RPBE//rev-vdW-DF2 gives NH3* → NH2* + H* on Ir(211) already carrying 14.6 × 10¹⁴ F adatoms/cm² (periodic surface cell of 1.09 square nanometres) (remark: the layer rearranges into a lower form than its reference; the layer rearranges into a higher form than its reference, and a lower one may exist; the layer has a lower arrangement that the search missed; the barrier may be too high, as the path starts above the reactants' lowest state; the surface itself rearranges) a reverse barrier referenced to the products adsorbed separately of 1.38 eV.